DFT results

Calculations on InSiTe3 (R-3, No. 148) with a fit to the RPA's screening (on r²SCAN's bands) yield an inverse screening length μ of 1.17 Å⁻¹.
Calculations on lead metagermanate (R-3, No. 148) with a fit to the RPA's screening (on r²SCAN's bands) yield an inverse screening length μ of 1.24 Å⁻¹.
With a fit to the RPA's screening (on r²SCAN's bands), we obtain for ordered In1.5Ga0.5O3 (R-3, No. 148) an inverse screening length μ of 1.41 Å⁻¹.
With a fit to the RPA's screening (on r²SCAN's bands), we obtain for calcium hafnium oxide (Ca2HfO4) (Pbam, No. 55) an inverse screening length μ of 1.44 Å⁻¹.
With a fit to the RPA's screening (on r²SCAN's bands), we obtain for hafnium zirconium nitride (Hf2ZrN4) (Cmcm, No. 63) an inverse screening length μ of 1.47 Å⁻¹.
With a fit to the RPA's screening (on r²SCAN's bands), we obtain for ordered Hg0.25Cd0.75S (P-43m, No. 215) an inverse screening length μ of 1.22 Å⁻¹.
Calculations on CdAl4O7 (C2/c) with a fit to the RPA's screening (on r²SCAN's bands) yield an inverse screening length μ of 1.37 Å⁻¹.
Calculations on Ti2Sn3O10 (Cmm2) with a fit to the RPA's screening (on r²SCAN's bands) yield an inverse screening length μ of 1.42 Å⁻¹.
With a fit to the RPA's screening (on r²SCAN's bands), we obtain for silver pyrotungstate (P-1, No. 2) an inverse screening length μ of 1.38 Å⁻¹.
With a fit to the RPA's screening (on r²SCAN's bands), we obtain for strontium gallium arsenide (SrGa2As2) (P2/m, No. 10) an inverse screening length μ of 1.20 Å⁻¹.
With a fit to the RPA's screening (on r²SCAN's bands), we obtain for Ruddlesden–Popper Nb2SrLi2O7 (Cmcm, No. 63) an inverse screening length μ of 1.37 Å⁻¹.
With a fit to the RPA's screening (on r²SCAN's bands), we obtain for gallium orthotantalate (C2/m, No. 12) an inverse screening length μ of 1.39 Å⁻¹.
With a fit to the RPA's screening (on r²SCAN's bands), we obtain for lithium titanium sulfide (Li4TiS4) (I-42m, No. 121) an inverse screening length μ of 1.17 Å⁻¹.
With a fit to the RPA's screening (on r²SCAN's bands), we obtain for scandium zirconium oxide (Sc2ZrO5) (Cmcm, No. 63) an inverse screening length μ of 1.38 Å⁻¹.
Calculations on uranium titanium niobium oxide (UTiNb2O10) (Fddd, No. 70) with a fit to the RPA's screening (on r²SCAN's bands) yield an inverse screening length μ of 1.35 Å⁻¹.
With a fit to the RPA's screening (on r²SCAN's bands), we obtain for silver mercury aluminum sulfide (AgHg2AlS4) (I-42m, No. 121) an inverse screening length μ of 1.23 Å⁻¹.
Calculations on 2H-SiC (P63mc) with a fit to the RPA's screening (on r²SCAN's bands) yield an inverse screening length μ of 1.43 Å⁻¹.
Calculations on magnesium mercury telluride (Mg2HgTe3) (Imm2, No. 44) with a fit to the RPA's screening (on r²SCAN's bands) yield an inverse screening length μ of 1.09 Å⁻¹.
With a fit to the RPA's screening (on r²SCAN's bands), we obtain for AlCdSbTe (Pmn2_1, No. 31) an inverse screening length μ of 1.12 Å⁻¹.
With a fit to the RPA's screening (on r²SCAN's bands), we obtain for chalcopyrite BeSiAs2 (I-42d) an inverse screening length μ of 1.24 Å⁻¹.
Calculations on lead titanium oxide (Pb15TiO17) (Pmm2, No. 25) with a fit to the RPA's screening (on r²SCAN's bands) yield an inverse screening length μ of 1.22 Å⁻¹.
With a fit to the RPA's screening (on r²SCAN's bands), we obtain for dimagnesium silicate (Fd-3m, No. 227) an inverse screening length μ of 1.50 Å⁻¹.
With a fit to the RPA's screening (on r²SCAN's bands), we obtain for lead hafnium sulfide (PbHfS3) (Pnma, No. 62) an inverse screening length μ of 1.29 Å⁻¹.
With a fit to the RPA's screening (on r²SCAN's bands), we obtain for Cu2ZnSiSe4 (Pmn21) an inverse screening length μ of 1.24 Å⁻¹.
Calculations on GaSiAs (Imm2, No. 44) with a fit to the RPA's screening (on r²SCAN's bands) yield an inverse screening length μ of 1.21 Å⁻¹.
Calculations on neodymium oxycyanamide (P-3m1, No. 164) with a fit to the RPA's screening (on r²SCAN's bands) yield an inverse screening length μ of 1.32 Å⁻¹.
With a fit to the RPA's screening (on r²SCAN's bands), we obtain for ordered Mg0.8Cd0.2Te (P3m1, No. 156) an inverse screening length μ of 1.09 Å⁻¹.
Calculations on Ca3PbS4 (R-3m) with a fit to the RPA's screening (on r²SCAN's bands) yield an inverse screening length μ of 1.26 Å⁻¹.
Calculations on LaAl3Br12 (P3121) with a fit to the RPA's screening (on r²SCAN's bands) yield an inverse screening length μ of 1.13 Å⁻¹.
Calculations on CdCu2SiSeS3 (Cm, No. 8) with a fit to the RPA's screening (on r²SCAN's bands) yield an inverse screening length μ of 1.28 Å⁻¹.
Calculations on La4Ti2SnO12 (R-3) with a fit to the RPA's screening (on r²SCAN's bands) yield an inverse screening length μ of 1.45 Å⁻¹.
Calculations on BiZn2O2(PO4) (Pnma) with a fit to the RPA's screening (on r²SCAN's bands) yield an inverse screening length μ of 1.40 Å⁻¹.